Simulation summary

TaNbAsP (Cm) | SevenNet-0 (machine-learned potential) | lowest zone-center optical phonon frequency (negative if imaginary): 81.72 cm^-1